Simulation summary

o-FeLuO3
functional: r2SCAN+U and HSE06
static dielectric constant: 24.3

Zr(PO4)F [C2/c]
functional: DFT-r2SCAN
computed band gap: 4.92 eV

AgGe2BO6 [#15], electrons as charge carriers
functional: HSE06 + SOC
Seebeck coefficient at 600 K (doping 1e+18 per cm³): -468 μV/K
Seebeck coefficient at 600 K (doping 1e+19 per cm³): -273 μV/K
Seebeck coefficient at 600 K (doping 1e+20 per cm³): -106 μV/K

BiAl2P [#122]
functional: r2SCAN+rVV10
rms displacement at 298 K (Al, c): 0.100 Å
rms displacement at 298 K (Al, perpendicular to c): 0.100 Å
rms displacement at 298 K (Bi, c): 0.100 Å
rms displacement at 298 K (Bi, perpendicular to c): 0.095 Å
rms displacement at 298 K (P, c): 0.089 Å
rms displacement at 298 K (P, perpendicular to c): 0.091 Å

InHf2C MAX phase [#194]
functional: DFT-r2SCAN
resistivity rise at 300 K: 0.38 % per K
resistivity at 77 K: 1.9 μΩ cm
resistivity of 8nm wire along best of three axes at 300 K: 19 μΩ cm
current weighted mean free path at 300 K: 16 nm
Drude lifetime at 300 K: 22 fs
electronic thermal conductivity by Wiedemann Franz at 300 K: 59 W/(m K)

CdMg4Se5 [#156]
functional: r2SCAN and r2SCAN+rVV10
remark: signs depend on the cell's orientation
ions' part of the Pockels coefficient (r22): 0.31 pm/V
ions' part of the Pockels coefficient (r13): 0.06 pm/V
ions' part of the Pockels coefficient (r51): 0.12 pm/V
ions' part of the Pockels coefficient (r33): -1.05 pm/V

MoSr2O4 [#71]
functional: r2SCAN+U
percent change of axes for 1 percent of volume (a): 0.28
percent change of axes for 1 percent of volume (b): 0.40
percent change of axes for 1 percent of volume (c): 0.32

V2PtBaO8 [#147], at a temperature of 600 K
functional: DFT-r2SCAN
lattice thermal conductivity within one 100 nm grain (a): 1.4 W/(m K)
lattice thermal conductivity within one 100 nm grain (b): 1.4 W/(m K)
lattice thermal conductivity within one 100 nm grain (c): 1.1 W/(m K)

rhombohedral Sb2Te3 [R-3m]
functional: r2SCAN+rVV10
vibrational free energy (50 K): 15 meV/atom
vibrational free energy (100 K): 6 meV/atom
vibrational free energy (200 K): -26 meV/atom
vibrational free energy (298 K): -71 meV/atom
vibrational free energy (600 K): -252 meV/atom
vibrational free energy (1000 K): -552 meV/atom

Ga2InN3 [#36], at a temperature of 300 K
functional: DFT-r2SCAN
median free path (heat carriers): 440 nm
median speed (heat carriers): 3.4 km/s
median lifetime (heat carriers): 95 ps

Al2CuAgTe4 [#121], at a temperature of 300 K
functional: r2SCAN+rVV10
median free path (heat carriers): 66 nm
median speed (heat carriers): 1.7 km/s
median lifetime (heat carriers): 34 ps

matlockite-type SrBrF
functional: DFT-r2SCAN
mean phonon frequency (Sr): 124 cm-1
mean phonon frequency (Br): 99 cm-1
mean phonon frequency (F): 247 cm-1